DFT results

## monoclinic RbZn4B3O9 [P2/c, #13], vacant rubidium site, in the growth limit that most favours this defect
r2SCAN with HSE06 band edges results
remark: further charges may be stable
formation energy with Fermi level in mid gap: 1.07 eV

## SrAg [Pnma], (001) surface, ending in half a plane of SrAg over SrAg
r²SCAN results
outer atoms move out from slab middle (Sr): -0.07 Å
outer atoms move out from slab middle (Ag): -0.31 Å

## tetragonal Al8Cu4Er [I4/mmm, #139], dilute Si solute
r²SCAN results
remark: it replaces Al
heat of solution at saturation: 0.97 eV
change of volume: -1.8 Å³ per solute atom

## orthorhombic MgSiAsP [I212121, #24], oxygen-for-arsenic substitution
r2SCAN with HSE06 band edges results
unpaired electrons (charge +1): 0.00
unpaired electrons (charge 0): 1
unpaired electrons (charge -1): 0.00

## orthorhombic BaSiN2 [Cmce, #64], carbon-for-nitrogen substitution, 8e (0.25, 0.4, 0.25)
r2SCAN with HSE06 band edges results
emission width at 300 K (electron capture at charge 0): 0.54 eV

## HfO2, hydrogen diffusing interstitially, polar orthorhombic, 1- charge state
RPA+ on r2SCAN's orbitals results
remark: this method missed its lab check
migration barrier (along [1 0 0]): 0.76 eV

## rhombohedral PdSr4O6(01-12) surface [R-3c, #167], outermost layer half a layer of Sr, subsurface O, from the bulk band edges
r²SCAN results
electron affinity: 0.18 eV

## cubic CaSr2Ba(111) surface [Fm-3m, #225], outermost layer Sr, subsurface Ca
r²SCAN results
work function: 2.41 eV

## cubic Sc4C3 [I-43d, #220], zirconium-for-scandium substitution
HSE results
remark: further charges may be stable
transition level above valence band (+1/0): 1.01 eV
transition level below conduction band (+1/0): 0.00 eV

## γ-In2Se3 [P61], (10-11) surface, ending in 0.5 Se (out of 2 Se) over Se and, on the other side, ending in 1.5 Se (out of 2 Se) over Se
r2SCAN+rVV10 results
mean surface energy: 0.49 J/m²
mean tensile surface stress averaged over directions: 0.4 N/m

## tetragonal CoFeYB2(101) surface [I-4m2, #119], outermost layer B, subsurface Fe
r²SCAN results
work function: 5.01 eV

## monoclinic ZrHfO4 [Pc, #7], aluminum-for-zirconium substitution complexed with a magnesium-for-hafnium substitution, ordered alloy
HSE results
remark: the host may rearrange around Al_Zr–Mg_Hf(0); Al_Zr–Mg_Hf can rearrange into a lower defect; the host may rearrange around Al_Zr(+1); the host may rearrange around Mg_Hf(+1); a lower state of Mg_Hf(+1) may be missing
binding energy (positive if they attract) (Fermi level at the host's own trapped hole's level): 0.71 eV

## orthorhombic Li4GeO4 [Cmcm, #63], fluorine-for-oxygen substitution, frac. coords [0, 0.2, 0.51], Wyckoff symbol 8f
r2SCAN with HSE06 band edges results
transition level above valence band (+1/0): 4.29 eV
transition level below conduction band (+1/0): 1.90 eV
transition level above valence band (0/-1): 4.49 eV
transition level below conduction band (0/-1): 1.70 eV

## monoclinic Ti2Bi2O7 [C2/m, #12], tin-for-bismuth substitution, in the growth limit that most favours this defect
r2SCAN with HSE06 band edges results
formation energy with Fermi level at valence band top (charge +1): -1.40 eV
formation energy with Fermi level at valence band top (charge 0): 1.60 eV
formation energy with Fermi level at valence band top (charge -1): 3.51 eV

## strontianite (SrCO3) [Pnma], interstitial Cu
r2SCAN with HSE06 band edges results
transition level above valence band (+2/+1): 0.93 eV
transition level below conduction band (+2/+1): 5.52 eV
transition level above valence band (+1/-1): 4.97 eV
transition level below conduction band (+1/-1): 1.47 eV

## orthorhombic BeCdS2 [Pna21, #33], lithium-for-beryllium substitution
r2SCAN with HSE06 band edges results
transition level above valence band (0/-1): 0.66 eV
transition level below conduction band (0/-1): 2.93 eV